O vacancy with 2 Al in place of Hf and Zr beside it near the interface of orthorhombic Hf0.5Zr0.5O2(100) on amorphous SiO2, in o-Hf₀.₅Zr₀.₅O₂, 0.3 Å away from interface 1 by TASK (remark: one site in one model; a metastable level in HSE06; the same calculation in HSE06 missed its lab check) => Fermi energy, from the orthorhombic Hf₀.₅Zr₀.₅O₂ VBM, at which charge states +2 and +1 are equally stable 1.13 eV, Fermi energy, from the orthorhombic Hf₀.₅Zr₀.₅O₂ VBM, at which charge states +1 and 0 are equally stable 0.17 eV, Fermi energy, from the orthorhombic Hf₀.₅Zr₀.₅O₂ VBM, at which charge states -1 and -2 are equally stable 2.74 eV